amorphous InGaZnO4, O atom (bonded to 1 Ga and 2 Zn; to 2 Ga and 1 Zn without the defect; 1.70 Å from the defect) at an O vacancy holding one H (charge +1; as H on metal; the missing O was bonded to 2 Ga and 2 Zn; nearest metals Zn at 1.7 Å, Ga at 1.7 Å, Ga at 2.3 Å, Zn at 2.6 Å and Zn at 3.6 Å) by r²SCAN (remark: not checked against measurements; a learned potential made the glass; without the cell's charged background, about 0.2 eV higher per unit of positive charge; with the core hole its sign may differ) -> initial-state O 1s binding-energy shift (relative to its element's mean in the defect-free film) 0.21 eV, initial-state O 1s binding-energy shift (relative to the same atom without the defect) -0.03 eV